Simulation summary

r2SCAN run on Cu₂In₂S₃O (space group Cm, no. 8) finished: average O nearest-neighbor distance = 1.878 angstrom, average S nearest-neighbor distance = 2.101 angstrom
r2SCAN run on Cs₂I₂S₅O (space group Cm, no. 8) finished: average O nearest-neighbor distance = 1.830 angstrom, average S nearest-neighbor distance = 2.310 angstrom
r2SCAN run on MgV₂S₄O₂ (space group Cm, no. 8) finished: average O nearest-neighbor distance = 1.763 angstrom, average S nearest-neighbor distance = 2.116 angstrom
HSE06+D3 run on Li2H6S3O (space group Cm) finished: average O nearest-neighbor distance = 0.963 angstrom, average S nearest-neighbor distance = 1.355 angstrom
r2SCAN run on Sc4S3O5 (space group Cm) finished: average O nearest-neighbor distance = 1.878 angstrom, average S nearest-neighbor distance = 1.996 angstrom
r2SCAN run on W₂S₅O (space group C2/m, no. 12) finished: average O nearest-neighbor distance = 1.893 angstrom, average S nearest-neighbor distance = 2.237 angstrom
r2SCAN run on fergusonite LuNbO₄ finished: average O nearest-neighbor distance = 1.886 angstrom